Computed values

We ran MACE-MPA-0 (machine-learned potential) on In3Cu2Co2Sb3 (P3m1, #156) (remark: without LO-TO splitting) and found that its maximum zone-center phonon frequency (no LO-TO splitting) is 188 1/cm. We ran DFT (PBEsol) on CoPt2Ni2Si4 (P3m1) (remark: without LO-TO splitting) and found that its maximum zone-center phonon frequency (no LO-TO splitting) is 428 1/cm. We ran MACE-MPA-0 (machine-learned potential) on CsNaMgO2 (C2/c) (remark: without LO-TO splitting) and found that its maximum zone-center phonon frequency (no LO-TO splitting) is 496 1/cm. When Au3Al2 (Pnma, #62) is calculated with DFT (PBEsol) (remark: without LO-TO splitting), the maximum zone-center phonon frequency (no LO-TO splitting) is 328 1/cm. We ran DFT (PBEsol) on CoAg3Zn4 (P4/mmm, #123) (remark: without LO-TO splitting) and found that its maximum zone-center phonon frequency (no LO-TO splitting) is 246 1/cm. When GaAl3As3Sb (P3m1, #156) is calculated with MACE-MPA-0 (machine-learned potential) (remark: without LO-TO splitting), the maximum zone-center phonon frequency (no LO-TO splitting) is 351 1/cm. When MgCu2SiSe3Te (Cm) is calculated with PET-OMat-S (machine-learned potential) (remark: without LO-TO splitting), the maximum zone-center phonon frequency (no LO-TO splitting) is 380 1/cm. We ran DFT (PBEsol) on Fe4Zn3 (I4/mmm, #139) (remark: without LO-TO splitting) and found that its maximum zone-center phonon frequency (no LO-TO splitting) is 252 1/cm. We ran PET-OMAD-S (machine-learned potential) on Nb8Pd (Fmmm) (remark: without LO-TO splitting) and found that its maximum zone-center phonon frequency (no LO-TO splitting) is 196 1/cm. When MgAg3ZnGa (P21/m) is calculated with PET-OMat-S (machine-learned potential) (remark: without LO-TO splitting), the maximum zone-center phonon frequency (no LO-TO splitting) is 225 1/cm. We ran DFT (PBEsol) on Fe3Si4 (C2/m, #12) (remark: without LO-TO splitting) and found that its maximum zone-center phonon frequency (no LO-TO splitting) is 441 1/cm. When Cs2KCrBr6 (Fm-3m, #225) is calculated with DFT (PBEsol) (remark: without LO-TO splitting), the maximum zone-center phonon frequency (no LO-TO splitting) is 263 1/cm. When La8AgSn2 (C2/m, #12) is calculated with DFT (PBEsol) (remark: without LO-TO splitting), the maximum zone-center phonon frequency (no LO-TO splitting) is 136 1/cm. When Nb5Cu (P4/mmm, #123) is calculated with DFT (PBEsol) (remark: without LO-TO splitting), the maximum zone-center phonon frequency (no LO-TO splitting) is 230 1/cm. When MgScHf (P4/nmm, #129) is calculated with PET-OMat-S (machine-learned potential) (remark: without LO-TO splitting), the maximum zone-center phonon frequency (no LO-TO splitting) is 247 1/cm. We ran MACE-MPA-0 (machine-learned potential) on RhNbO4 (P2/c, #13) (remark: without LO-TO splitting) and found that its maximum zone-center phonon frequency (no LO-TO splitting) is 676 1/cm. We ran PET-MAD-S 1.6 (machine-learned potential) on Nb4Au (C2/m, #12) (remark: without LO-TO splitting) and found that its maximum zone-center phonon frequency (no LO-TO splitting) is 213 1/cm. We ran r2SCAN meta-GGA on Zr3RuO (Cmcm, #63) (remark: without LO-TO splitting) and found that its maximum zone-center phonon frequency (no LO-TO splitting) is 390 1/cm. We ran PET-OMat-S (machine-learned potential) on NiCu8Ga6 (R-3) (remark: without LO-TO splitting) and found that its maximum zone-center phonon frequency (no LO-TO splitting) is 239 1/cm. When Zr2TiAl3 (P6_3/mmc, #194) is calculated with EAM (force field) (remark: without LO-TO splitting), the maximum zone-center phonon frequency (no LO-TO splitting) is 385 1/cm. When RhCu3Ga3 (P63/m) is calculated with PET-MAD-S 1.6 (machine-learned potential) (remark: without LO-TO splitting), the maximum zone-center phonon frequency (no LO-TO splitting) is 247 1/cm. When Ta2WMo2 (Fmm2, #42) is calculated with DFT (PBEsol) (remark: without LO-TO splitting), the maximum zone-center phonon frequency (no LO-TO splitting) is 235 1/cm. We ran MACE-MPA-0 (machine-learned potential) on MgAuP (P3m1, #156) (remark: without LO-TO splitting) and found that its maximum zone-center phonon frequency (no LO-TO splitting) is 303 1/cm. We ran PET-OMAD-S (machine-learned potential) on YRh2Sn (P6_3/mmc, #194) (remark: without LO-TO splitting) and found that its maximum zone-center phonon frequency (no LO-TO splitting) is 208 1/cm.